Calculated properties

Pb11In6SnTe12I6 (P2) was studied in HSE06, where its calculated Eg equals 0.48 eV.
Ag15InAl16Se24S8 (P1) was studied in r2SCANh, where its calculated Eg equals 1.63 eV.
hexagonal LaRu3Si2 (P6/mmm) was studied in r2SCAN, where its calculated Eg equals 0.00 eV. In the lab, LaRu3Si2 (phase not stated) shows a band gap of 0 eV (a metal, no gap).
Hf2AlN MAX phase (P6_3/mmc) was studied in HSE06, where its calculated Eg equals 0.00 eV.
tetragonal Ga2Sb4O9 (P-42_1c) was studied in G0W0 with spin-orbit coupling, where its calculated Eg equals 2.84 eV.
rhombohedral Ti3Tl2B4 (R-3m) was studied in r2SCAN, where its calculated Eg equals 0.00 eV.
Within HSE06, triclinic Rb10K9In(N3)20 (P1) is found to have a calculated Eg of 4.48 eV.
rhombohedral Pb3Ta4O13 (R3m) was studied in r2SCAN, where its calculated Eg equals 3.47 eV.